Computed values

PBEsol gives SnSi7 in Amm2 (keeping the GeSi7 lattice) a N(E) within ~0.2 eV of EF of 0.042 states/eV per atom.
PBEsol predicts that GaZnTi2 in I4/mmm has a N(E) within ~0.2 eV of EF of 0.882 states/eV per atom, an average Fermi velocity of 3.122 10⁵ m/s, a GH of 59.31 GPa, an E_VRH of 154.0 GPa, a second-order elastic constant C11 of 189.3 GPa and a second-order elastic constant C12 of 76.87 GPa.
PBEsol predicts that Zr2NaSbTe2 in R-3m has a N(E) within ~0.2 eV of EF of 0.361 states/eV per atom, a GH of 24.14 GPa, an E_VRH of 62.37 GPa, a second-order elastic constant C11 of 82.88 GPa, a second-order elastic constant C12 of 36.82 GPa and a second-order elastic constant C13 of 35.72 GPa.
vdW-DF3-opt1 gives HfGe2 in Cmcm a N(E) within ~0.2 eV of EF of 0.260 states/eV per atom.
HISS predicts that half-Heusler CuMgSb in F-43m (keeping the MgRhSb lattice) has a N(E) within ~0.2 eV of EF of 0.065 states/eV per atom.
GFN1-xTB (tight binding) predicts that 1T-NbSe2 (sheared by +3.6% between the [11-20] and [0001] axes) has a N(E) within ~0.2 eV of EF of 1.212 states/eV per atom, an average Fermi velocity of 2.020 10⁵ m/s, an E_strain of 2.877 meV per atom and a τ_shear of 1.471 GPa.
optB88-vdW gives Pd2Nb in Immm (under biaxial strain of -2% in the (100) plane) a N(E) within ~0.2 eV of EF of 0.607 states/eV per atom and an average Fermi velocity of 5.162 10⁵ m/s.
LDA predicts that Cu3S2 in R32 (keeping the Pd3S2 lattice) (remark: doubtful: the average over energy may be far from the value at the Fermi level itself, and can even change the other way) has a N(E) within ~0.2 eV of EF of 1.037 states/eV per atom.
MVS predicts that CrB4 in Immm (ε_[100] = -0.8%, uniaxial) has a N(E) within ~0.2 eV of EF of 0.094 states/eV per atom.
LDA (VWN) gives CuAg7 in Fm-3m a N(E) within ~0.2 eV of EF of 0.292 states/eV per atom.
LDA predicts that InAu2Bi in Pm (at 2 GPa) has a N(E) within ~0.2 eV of EF of 0.388 states/eV per atom and an average Fermi velocity of 9.496 10⁵ m/s.
mBEEF predicts that WC-type HfS (under biaxial strain of +2.4% in the (11-20) plane) has a N(E) within ~0.2 eV of EF of 0.055 states/eV per atom, an E_strain of 17.19 meV per atom and an average in-plane stress (σxx + σyy)/2 (tensile > 0) of 6.973 GPa.
LDA gives AuNi2 in I4/mmm a N(E) within ~0.2 eV of EF of 1.536 states/eV per atom, an average Fermi velocity of 2.178 10⁵ m/s, a spin polarisation in the vicinity of the Fermi level of -72.88 % and a largest single-site spin moment (m_max) of 0.479 μ_B.
HSE06 predicts that In3AuBa2 in Cm (under biaxial strain of +3% in the (001) plane) has a N(E) within ~0.2 eV of EF of 0.555 states/eV per atom, an E_strain of 11.82 meV per atom and an average in-plane stress (σxx + σyy)/2 (tensile > 0) of 1.900 GPa.
optB88-vdW predicts that MoTa7 in P4/mmm has a N(E) within ~0.2 eV of EF of 1.254 states/eV per atom.
rev-vdW-DF2 predicts that In4TaHf in P4/mmm has a N(E) within ~0.2 eV of EF of 0.468 states/eV per atom, a GH of 35.27 GPa, an E_VRH of 93.13 GPa, a second-order elastic constant C11 of 111.1 GPa, a second-order elastic constant C12 of 87.70 GPa and a second-order elastic constant C13 of 48.66 GPa.